First-principles data

Q: What does r2SCAN+rVV10 give for melt-quenched amorphous HfO₂-ZrO₂-Ta₂O₅-SiO₂ (molar ratio 61.1:30.1:3.6:5.2) (remark: a learned potential made the glass)?
A: The density is 7.886 g/cm³, the E is 137 GPa, the cation coordination number (mean) is 6.28, the avg. bond length is 2.087 Å and the formation energy is -3.61 eV atom⁻¹.

Q: What does r2SCAN+rVV10 give for amorphous Si63Ge27Na10 oxide (remark: a learned potential made the glass)?
A: The density is 2.746 g/cm³, the E is 63.2 GPa, the cation coordination number (mean) is 4.20, the avg. bond length is 1.770 Å and the formation energy is -2.58 eV atom⁻¹.

Q: What does r2SCAN+rVV10 give for amorphous In90W10 oxide (remark: a learned potential made the glass)?
A: The density is 6.986 g/cm³, the E is 103 GPa, the cation coordination number (mean) is 5.69, the avg. bond length is 2.132 Å and the formation energy is -1.86 eV atom⁻¹.

Q: What does r2SCAN+rVV10 give for amorphous Sn60Mg24Ge16 oxide (remark: a learned potential made the glass)?
A: The density is 5.670 g/cm³, the E is 122 GPa, the cation coordination number (mean) is 5.48, the avg. bond length is 2.024 Å and the formation energy is -1.96 eV atom⁻¹.